With PET-OMat-S (machine-learned potential), we obtain for V_Sn^0 (site 2 of 2) in USn3 (space group #123) (32-atom cell, U-rich growth conditions) a defect formation energy of 0.53 eV.

With DFT-LDA, we obtain for RbInPo (space group #63) an energy of formation of -0.59 eV per atom.

Calculations on Sn substituting for As in Cs3As (space group P63cm) (1 in 6) with r2SCAN meta-GGA yield a substitution energy of 1.57 eV.

With DFT-LDA, we obtain for Ba2MgAg2 (space group P4/mbm) a density of states within about 0.4 eV of the Fermi level of 0.672 states/eV per atom.

With r2SCAN meta-GGA, we obtain for Al_Ga (9-fold site) in CaNiGa6 (space group #123) (1 out of 24) a substitution energy of -0.17 eV.

Experimentally, Ni3Fe (phase not stated) has an ordered moment of 2.97 μB (for Fe, ordered alloy, order about 0.9 assumed, neutron diffraction). Calculations on Ni3Fe (space group #129) with DFT (PBEsol) yield a density of states within about 0.4 eV of the Fermi level of 1.315 states/eV per atom, a spin polarisation near the Fermi level of -44.94 % and a largest spin moment on one atom of 2.405 μB.

Calculations on CsNa2I3 (space group #12) with MACE-MPA-0 (machine-learned potential) yield a volume of 42.0 Å³ per atom.

With r2SCAN meta-GGA, we obtain for the (101) surface of Y2ScAu2 (space group P4/mbm) (11.8 Å film) a work function of 3.22 eV.

Calculations on a sheet of Sr2ZnO2I2 (space group I4/mmm) (1 layer) with EV93 yield a hole mass (harmonic mean over directions) of 0.511 m_e.

With MACE-MPA-0 (machine-learned potential), we obtain for V_Bi^0 (next to 2 S and 4 Te) in a sheet of Bi2Sb2STe5 (20 atoms per supercell, pure elements as reference) (remark: doubtful: the cell, or its vacuum, may be too small for this result) a defect formation energy of 1.41 eV.

Calculations on a (100)-oriented MgPdGa surface (space group #107) (4.9 Å thick layer) with MACE-MPA-0 (machine-learned potential) yield a surface energy of 1.17 J/m².

With r2SCAN meta-GGA, we obtain for Al_Co (next to 8 Co, 2 Nb and 2 W) in TiNbWCo9 (space group #38) (1 out of 18) a density of states within about 0.4 eV of the Fermi level of 0.746 states/eV per atom.

Calculations on a neutral Mo-on-Cu antisite in Cu2MoTe4 (space group I-4) (35-atom cell) with rVV10 yield a calculated gap between filled and empty levels of 0.148 eV.

With r2SCAN meta-GGA, we obtain for Pb_Si in akimotoite (magnesium metasilicate) (space group #148) (1 out of 8) a lattice constant a of 4.832 Å, a lattice constant c of 13.63 Å, a mean distance from the doped site to its 6 nearest neighbours of 2.111 Å and a change in volume per atom of 4.884 %.

Calculations on BaBi2O4 (space group #166) with r2SCAN+D3(BJ) yield an energy of formation of -1.77 eV per atom.

Calculations on Ti4SiC2S (space group #187) with PET-OMAD-S (machine-learned potential) yield an elastic constant C44 of 159.6 GPa, a Poisson's ratio (Hill average) of 0.213, a longitudinal speed of sound in a polycrystal of 8.495 km/s, a transverse speed of sound in a polycrystal of 5.130 km/s and an elastic Debye temperature of 730.4 K.